Ga2PBr (P3m1) / DFT-PBE (remark: doubtful: it includes the strain energy of another functional's geometry) / ΔE_f: -0.23 eV per atom
Nb₂Te₃Se, 2D sheet / DFT (LDA) (remark: doubtful: it includes the strain energy of another functional's geometry) / ΔE_f: -0.46 eV per atom
CsKAgLaCl₆ (F4̄3m) / optB88-vdW (remark: doubtful: it includes the strain energy of another functional's geometry) / ΔE_f: -2.17 eV per atom
CoCu₄In (Cmc2₁) / DFT-PBE / ΔE_f: 0.17 eV per atom
HfZrNbN₃ (P3̄m1) / DFT-PBEsol / ΔE_f: -1.73 eV per atom
Ni₂AuSb (Fm3̄m) / MACE-MPA-0 (machine-learned potential) / ΔE_f: -0.03 eV per atom
cotunnite-type ThO₂ / DFT-PBEsol / ΔE_f: -3.83 eV per atom; vs experiment: ThO2 (face-centered cubic, Fm-3m): formation enthalpy -293.2 kcal/mol (298 K)
NiSi (P63/mmc), started as wurtzite / DFT-PBEsol (remark: doubtful: it includes the strain energy of another functional's geometry) / ΔE_f: -0.02 eV per atom; vs experiment: NiSi (Pnma): formation enthalpy -89.6 kJ/mol, or -0.464 eV/atom (298 K)
beta-FeB (Pnma) / MACE-MPA-0 (machine-learned potential) / ΔE_f: -0.09 eV per atom; vs experiment: formation enthalpy -0.369 eV/atom (orthorhombic)
InGaSeTe₂ (R3m) / MACE-MPA-0 (machine-learned potential) (remark: doubtful: it includes the strain energy of another functional's geometry) / ΔE_f: -0.28 eV per atom
NaV₂Cr₃O₈ (Cm) / PBE+U / ΔE_f: -2.35 eV per atom
Fe₂Co₂Pd (R3m) / AM05 (remark: doubtful: it includes the strain energy of another functional's geometry) / ΔE_f: 0.14 eV per atom
Fe₄S₃F₅ (Cmcm) / DFT (r2SCAN) (remark: not the ground state; doubtful: it includes the strain energy of another functional's geometry) / ΔE_f: -1.47 eV per atom
TaMoSi₂ (R3̄m) / DFT-PBEsol / ΔE_f: 0.08 eV per atom
CdMg₅Sb₄ (P4̄2m) / SevenNet-0 (machine-learned potential) / ΔE_f: -0.23 eV per atom
GaAl2As2Sb (P3m1) / PET-OMat-S (machine-learned potential) / ΔE_f: -0.30 eV per atom
AuInSSe (R3m) / DFT-PBE / ΔE_f: -0.17 eV per atom
TaMoSe₄ (P6̄m2) / rev-vdW-DF2 / ΔE_f: -0.73 eV per atom
Ba₂LaTaO₆ (R3̄) / DFT-PBE / ΔE_f: -3.22 eV per atom
Sn5S4Se6 (P-3m1) / WC (remark: doubtful: it includes the strain energy of another functional's geometry) / ΔE_f: -0.36 eV per atom
MoCo₂Ni (Pmm2) / RPBE (remark: doubtful: it includes the strain energy of another functional's geometry) / ΔE_f: 0.08 eV per atom
Zn2SnGeO6 (R3) / DFT-PBE (remark: doubtful: it includes the strain energy of another functional's geometry) / ΔE_f: -1.48 eV per atom
LaAuCoGe₂ (I4̄m2) / RPBE (remark: doubtful: it includes the strain energy of another functional's geometry) / ΔE_f: -0.40 eV per atom
CdS (P6̄m2) / r2SCAN+rVV10 (remark: doubtful: it includes the strain energy of another functional's geometry) / ΔE_f: -0.54 eV per atom; vs experiment: CdS (P63mc): formation enthalpy -162 kJ/mol (298 K)
NaSH (Pbcm) / DFT (r2SCAN) (remark: doubtful: it includes the strain energy of another functional's geometry) / ΔE_f: -0.81 eV per atom; vs experiment: NaSH (R-3m): formation enthalpy -0.817 eV/atom (298 K)
Rb₅Cd₂As₃ (I4/mmm) / DFT (r2SCAN) / ΔE_f: -0.31 eV per atom
La₂Ag₃Cu₃Al₄ (Amm2) / PBE+D3(BJ) (remark: doubtful: it includes the strain energy of another functional's geometry) / ΔE_f: -0.31 eV per atom
Sn₃SiGe₂N₆ (C2/m) / DFT (LDA) (remark: doubtful: it includes the strain energy of another functional's geometry) / ΔE_f: -0.18 eV per atom
WVO₄ (Cmmm) / DFT (r2SCAN) (remark: doubtful: it includes the strain energy of another functional's geometry) / ΔE_f: -2.42 eV per atom
FeCoPt (C2/m) / DFT (LDA) (remark: doubtful: it includes the strain energy of another functional's geometry) / ΔE_f: 0.01 eV per atom
Pb₂ZrSnO₆ (Pmm2) / DFT (LDA) / ΔE_f: -2.28 eV per atom
Sn₂Si₃C₅ (P3m1) / PET-OMat-S (machine-learned potential) / ΔE_f: 0.32 eV per atom